AgF₆Ni₂ (#14) by r²SCAN -> mass density 5.18 g cm⁻³, energy relative to competing phases 32 meV per atom, cohesion energy 3.85 eV per atom
AsTiZr (#62) by PBEsol -> calculated band-gap energy 0.0 eV
CuTiF4 (P21/c) by HSE06 -> calculated smallest valence-to-conduction band separation at the same k-point 3.06 eV
CuKSe (#194) by r²SCAN -> incompressibility 40 GPa
Mg₃NiO₄ (#221) by r²SCAN+U -> cell volume per atom 9 Å³/atom
BiSI (F-43m) by r²SCAN -> magnetic moment per atom 0.0 μ_B/atom
CoO₆Rh₂Sr (#149) by r²SCAN+U -> cell volume per atom 13 Å³/atom
N₄P₂Sr (#40) by r²SCAN -> cell volume per atom 12 Å³/atom
KPt2Se3 (R-3m) by HSE06 -> calculated smallest valence-to-conduction band separation at the same k-point 1.57 eV
YPd2Ga (Pnma) by PBE -> E_form -0.9 eV per atom
F₄LiMo (#10) by r²SCAN+U -> E_form -2.8 eV per atom
β-cristobalite aluminum orthophosphate (#216) by PBE -> E_form -2.6 eV per atom [expt.: AlPO4 (phase not stated): formation enthalpy -1733.8 kJ/mol, or -2.9949 eV/atom (single crystal, 298 K)]
MnPRh (#62) by r²SCAN -> mass density 7.82 g cm⁻³, cohesion energy 4.77 eV per atom, N(EF) 0.364 per eV per atom
BGa₂Ir₃Mn₃ (#189) by r²SCAN -> cell volume per atom 13 Å³/atom
Al₂CN₂Si (#160) by an optimally tuned hybrid -> calculated band-gap energy 3.6 eV
MgNi₂Sn₂ (#164) by r²SCAN -> E_form -0.2 eV per atom